DFT results

ZrO2 in the monoclinic P21/c phase, Sc substituting on 6.25% of cation sites and Cl on 3.12% of anion sites, fully relaxed, single Zr30Sc2O62Cl2 SQS by r2SCAN+rVV10 => effective coordination of Cl atoms 3.3, mean bond length around Cl 2.545 Å